Simulation summary

EAM (force field) gives W5Ni (Cmmm) a lowest optical phonon at the zone centre (negative if imaginary) of 103.4 cm⁻¹.
DFT-PBEsol predicts that Ru₃Ge (Fm-3m) has a lowest optical phonon at the zone centre (negative if imaginary) of 101.0 cm⁻¹.
MACE-MPA-0 (machine-learned potential) predicts that IrPtCu₃Al₅ (P4mm) has a lowest optical phonon at the zone centre (negative if imaginary) of 53.98 cm⁻¹.
SevenNet-0 (machine-learned potential) gives Ta₂VPd₁₂ (I4/m) a lowest optical phonon at the zone centre (negative if imaginary) of -28.26 cm⁻¹.
PET-MAD-S 1.6 (machine-learned potential) gives BiAsSe₃ (P2₁/m) a lowest optical phonon at the zone centre (negative if imaginary) of -28.02 cm⁻¹.
PET-OMat-S (machine-learned potential) predicts that TiNbCo6 (Fm-3m) has a lowest optical phonon at the zone centre (negative if imaginary) of 114.7 cm⁻¹.
PET-OMat-S (machine-learned potential) gives RuPd₃Ge₂Si₂ (P4mm) a lowest optical phonon at the zone centre (negative if imaginary) of 75.33 cm⁻¹.
DFT-PBEsol predicts that Mg₂TaS₃ (P-3m1) has a lowest optical phonon at the zone centre (negative if imaginary) of 110.8 cm⁻¹.